Computed values

Crystal  Case  Method  Remark  Result
one Pt atom on free-standing monolayer 1H-MoSe2 with one Se vacancy in the upper face  where it lands from above  r²SCAN+rVV10  this method missed its lab check  vertical displacement from the sheet midplane, upward positive 1.74 Å
lone Ir atom on unsupported monolayer 1H-MoS₂ with one S vacancy on the upper face, under 2% in-plane biaxial tension  adsorption minimum, atom coming from beneath the sheet  r²SCAN+rVV10  this method missed its lab check  vertical displacement from the sheet midplane, upward positive -2.61 Å
lone Au atom on unsupported monolayer 1H-MoS₂ with one S vacancy on the upper face, under 2% in-plane biaxial tension  adsorption minimum, atom coming from beneath the sheet  r²SCAN+rVV10  this method missed its lab check  vertical displacement from the sheet midplane, upward positive -3.68 Å
one Sn atom on free-standing monolayer 1H-MoS2 with O in place of one S of the upper face  where it lands from above  r²SCAN+rVV10  this method missed its lab check  vertical displacement from the sheet midplane, upward positive 3.30 Å
one sodium atom on an unsupported 1T-phase HfS₂ monolayer with one sulfur vacancy on the upper side  in its adsorbed configuration, reached from the upper face  r²SCAN+rVV10  this method missed its lab check  vertical displacement from the sheet midplane, upward positive 2.75 Å
one Sb atom on free-standing monolayer 1H-WS2 with O in place of one S of the upper face  where it lands from below  r²SCAN+rVV10  this method missed its lab check  vertical displacement from the sheet midplane, upward positive -4.74 Å
one copper atom on an unsupported 1T-phase SnS₂ monolayer with one sulfur vacancy on the upper side  adsorption minimum, atom coming from beneath the sheet  r²SCAN+rVV10  this method missed its lab check  vertical displacement from the sheet midplane, upward positive -1.89 Å
one Mo atom on a free-standing h-BN sheet, one layer thick, with a 21.8° grain boundary built from 5-7 dislocation cores with B-B bonds  adsorption minimum, atom coming from beneath the sheet  r²SCAN+rVV10  this method missed its lab check  vertical displacement from the sheet midplane, upward positive -2.43 Å
Ag adatom on a free-standing 1H-WS₂ monolayer containing a single top-layer S vacancy  transition-state structure for through-plane migration across the sheet  r²SCAN+rVV10  -  vertical displacement from the sheet midplane, upward positive -1.10 Å; Bader charge of Ag 0.04 e; μ_Ag (Hirshfeld) 0.03 Bohr magnetons; net magnetic moment (spin) 1 Bohr magnetons; shortest silver–sulfur distance 2.28 Å; shortest silver–tungsten distance 2.47 Å
single Ni atom on freestanding GaSe monolayer with one Se vacancy in the top Se layer  adsorption minimum, atom coming from beneath the sheet  r²SCAN+rVV10  this method missed its lab check  vertical displacement from the sheet midplane, upward positive -1.94 Å
Ca adatom on a free-standing 1H-MoSe₂ monolayer containing a single top-layer Se vacancy  adsorption minimum, atom coming from beneath the sheet  r²SCAN+rVV10  this method missed its lab check  vertical displacement from the sheet midplane, upward positive -3.46 Å
one V atom on free-standing monolayer 1T-SnS2 with one S vacancy in the upper face  where it lands from below  r²SCAN+rVV10  this method missed its lab check  vertical displacement from the sheet midplane, upward positive -2.27 Å
one Sc atom on a free-standing h-BN sheet, one layer thick, with a 21.8° grain boundary built from 5-7 dislocation cores with B-B bonds  adsorption minimum, atom coming from beneath the sheet  r²SCAN+rVV10  this method missed its lab check  vertical displacement from the sheet midplane, upward positive -1.71 Å
Mg adatom on a free-standing 1H-WSe₂ monolayer containing a single top-layer Se vacancy  in its adsorbed configuration, reached from the upper face  r²SCAN+rVV10  this method missed its lab check  vertical displacement from the sheet midplane, upward positive 2.03 Å
single Ta atom on freestanding monolayer 1H-WSe₂ with one W and three adjacent Se atoms removed from the upper face  in its adsorbed configuration, reached from the upper face  r²SCAN+rVV10  this method missed its lab check  vertical displacement from the sheet midplane, upward positive 0.27 Å
Cr adatom on a free-standing 1H-WS₂ monolayer containing a single top-layer S vacancy  transition-state structure for through-plane migration across the sheet  r²SCAN+rVV10  -  vertical displacement from the sheet midplane, upward positive -0.19 Å; Bader charge of Cr 0.76 e; μ_Cr (Hirshfeld) 0.13 Bohr magnetons; net magnetic moment (spin) 0 Bohr magnetons; shortest chromium–tungsten distance 2.25 Å; shortest chromium–sulfur distance 2.29 Å